[LAK on r²SCAN geometries] non-crystalline In–Ga–Zn oxide with [In]:[Ga]:[Zn] = 2:1:3, Ga atom (bonded to 4 O at 1.85 to 1.89 Å), defect-free, quenched sample 3 (remark: such values missed their lab check; a learned potential made the glass): ⁷¹Ga C_Q = -16.5 MHz
[HSE06 on r²SCAN geometries] amorphous ternary oxide containing indium and gallium in a mole ratio of 1 to 2, Ga atom (bonded to 4 O; 3.90 Å from the defect) at interstitial H (charge +1; as a hydroxyl; nearest metals Ga at 2.5 Å, Ga at 2.6 Å, Ga at 2.8 Å, Ga at 2.9 Å and In at 3.1 Å) (remark: such values missed their lab check; a learned potential made the glass; includes a lasting rearrangement of the glass): ⁷¹Ga C_Q = 19.6 MHz
[LAK on r²SCAN geometries] non-crystalline In–Ga–Zn oxide with [In]:[Ga]:[Zn] = 2:3:1, Ga atom (bonded to 5 O at 1.85 to 2.03 Å), defect-free, quenched sample 3 (remark: such values missed their lab check; a learned potential made the glass): ⁷¹Ga C_Q = 19.8 MHz
[HSE06 on r²SCAN geometries] amorphous In-Ga oxide (In:Ga = 1:1), Ga atom (bonded to 4 O; 3.54 Å from the defect) at an O vacancy (charge +2; the missing O was bonded to 2 In and 2 Ga; nearest metals Ga at 2.0 Å, Ga at 2.1 Å, In at 2.4 Å, In at 2.5 Å and Ga at 3.2 Å) (remark: such values missed their lab check; a learned potential made the glass): ⁷¹Ga C_Q = -17.9 MHz
[LAK on r²SCAN geometries] amorphous InGaZnO4 (cooled at 3 K/ps), Ga atom (bonded to 4 O; 3.96 Å from the defect) at interstitial H (charge +1; as a hydroxyl; nearest metals Ga at 2.4 Å, Zn at 2.5 Å, In at 2.6 Å, In at 3.1 Å and Zn at 3.1 Å) (remark: such values missed their lab check; a learned potential made the glass): ⁷¹Ga C_Q = 19.9 MHz
[LAK on r²SCAN geometries] non-crystalline In–Ga–Zn oxide with [In]:[Ga]:[Zn] = 1:4:1, Ga atom (bonded to 4 O at 1.80 to 1.88 Å), defect-free, quenched sample 5 (remark: such values missed their lab check; a learned potential made the glass): ⁷¹Ga C_Q = -16.9 MHz
[LAK on r²SCAN geometries] amorphous Ga-Zn oxide (Ga:Zn = 2:1), Ga atom (bonded to 4 O at 1.86 to 1.91 Å), defect-free, quenched sample 6 (remark: such values missed their lab check; a learned potential made the glass): ⁷¹Ga C_Q = -18.9 MHz
[LAK on r²SCAN geometries] amorphous Ga2O3, Ga atom (bonded to 4 O; 3.85 Å from the defect) at interstitial H (charge -1; as a hydroxyl; nearest metals Ga at 2.4 Å, Ga at 2.5 Å, Ga at 2.7 Å, Ga at 3.3 Å and Ga at 3.3 Å) (remark: such values missed their lab check; a learned potential made the glass; metals trap two of the electrons; includes a lasting rearrangement of the glass): ⁷¹Ga C_Q = 13.2 MHz
[r²SCAN] non-crystalline In–Ga–Zn oxide with [In]:[Ga]:[Zn] = 3:1:1, Ga atom (bonded to 5 O; 3.94 Å from the defect) at an O vacancy holding one H (charge -1; as H on metal; the missing O was bonded to 2 In and 2 Zn; nearest metals Zn at 1.9 Å, In at 2.2 Å, In at 2.3 Å, Zn at 2.3 Å and Zn at 3.0 Å) (remark: such values missed their lab check; a learned potential made the glass; it may ionize in a larger cell; metals trap two of the electrons, and in HSE06 such forms are almost never as stable as charge +1): ⁷¹Ga C_Q = 13.8 MHz, quadrupolar asymmetry = 0.52
[LAK on r²SCAN geometries] non-crystalline In–Ga–Zn oxide with [In]:[Ga]:[Zn] = 2:1:2, Ga atom (bonded to 4 O at 1.81 to 1.86 Å), defect-free, quenched sample 5 (remark: such values missed their lab check; a learned potential made the glass): ⁷¹Ga C_Q = -11.2 MHz
[r²SCAN] amorphous ternary oxide containing indium and gallium in a mole ratio of 1 to 5, Ga atom (bonded to 4 O; 3.20 Å from the defect) at interstitial H (charge -1; as a hydroxyl; nearest metals Ga at 2.6 Å, Ga at 2.6 Å, Ga at 2.7 Å, Ga at 2.8 Å and Ga at 3.0 Å) (remark: such values missed their lab check; a learned potential made the glass; metals trap two of the electrons, and in HSE06 such forms are almost never as stable as charge +1; includes a lasting rearrangement of the glass): ⁷¹Ga C_Q = -16.3 MHz, quadrupolar asymmetry = 0.34
[LAK on r²SCAN geometries] amorphous ternary oxide containing indium and gallium in a mole ratio of 3 to 1, Ga atom (bonded to 4 O at 1.85 to 1.89 Å), defect-free, quenched sample 7 (remark: such values missed their lab check; a learned potential made the glass): ⁷¹Ga C_Q = -9.5 MHz
[r²SCAN] amorphous ternary oxide containing gallium and zinc in a mole ratio of 1 to 5, Ga atom (bonded to 4 O; 3.70 Å from the defect) at an O vacancy holding two H (charge 0; as two H on metals; the missing O was bonded to 4 Zn; nearest metals Zn at 1.6 Å, Zn at 2.1 Å, Zn at 2.1 Å, Zn at 2.7 Å and Zn at 3.5 Å) (remark: such values missed their lab check; a learned potential made the glass; includes a lasting rearrangement of the glass): ⁷¹Ga C_Q = 8.5 MHz, quadrupolar asymmetry = 0.66
[HSE06 on r²SCAN geometries] non-crystalline In–Ga–Zn oxide with [In]:[Ga]:[Zn] = 1:1:2, Ga atom (with a share of the trapped electrons; neighbours O at 1.87, 1.91 and 1.94 Å; nearest metal Zn at 2.46 Å; 1.51 Å from the defect) at an O vacancy with one H 2.1 Å away (charge -1; as H on metal; the missing O was bonded to 1 Ga and 3 Zn; the metals nearest to the vacant site are Ga at 1.5 Å, Zn at 1.7 Å, Zn at 1.8 Å, Zn at 2.0 Å and Zn at 3.3 Å) (remark: such values missed their lab check; a learned potential made the glass; it may ionize in a larger cell; metals trap two of the electrons, and in HSE06 such forms are almost never as stable as charge +1; the sign means little, as η is near 1): ⁷¹Ga C_Q = -19.5 MHz, quadrupolar asymmetry = 0.93
[LAK on r²SCAN geometries] non-crystalline In–Ga–Zn oxide with [In]:[Ga]:[Zn] = 3:2:1, Ga atom (bonded to 5 O; 2.54 Å from the defect) at an O vacancy (charge +2; the missing O was bonded to 1 In, 1 Ga and 2 Zn; nearest metals In at 2.2 Å, Zn at 2.3 Å, Ga at 2.5 Å, Zn at 2.6 Å and In at 3.6 Å) (remark: such values missed their lab check; a learned potential made the glass; includes a lasting rearrangement of the glass): ⁷¹Ga C_Q = -12.7 MHz
[LAK on r²SCAN geometries] amorphous ternary oxide containing gallium and zinc in a mole ratio of 5 to 1, Ga atom (bonded to 5 O at 1.90 to 1.98 Å), defect-free, quenched sample 3 (remark: such values missed their lab check; a learned potential made the glass): ⁷¹Ga C_Q = -13.9 MHz